tungsten interfacial diffusion at the coincidence-lattice interface of Mo(110) against Si3N4(0001) in its β phase, matched at 15:2 surface cells, rotated by 19.5°, Si3N4 strained by 3.6% and 1.5%
functional: PBEsol
remark: the same calculation in r2SCAN missed its lab check; an idealized interface
E_segr vs the solute in its ground-state site in bulk Mo (<0 = bound): -0.03 eV

O diffusion along the coincidence interface of Mo(110) with N-terminated wurtzite AlN(000-1), matched at 6:5 surface cells, rotated by 19.5°, AlN strained by 1.4% and -0.6%
functional: r²SCAN
remark: this method missed its lab check; an idealized interface
E_segr vs the solute in its ground-state site in bulk Mo (<0 = bound): -2.49 eV

H diffusion along the Σ5(210)[001] symmetric tilt GB in bcc Mo
functional: PBEsol
remark: the same calculation in r2SCAN missed its lab check
E_segr vs the solute in its ground-state site in bulk Mo (<0 = bound): -0.93 eV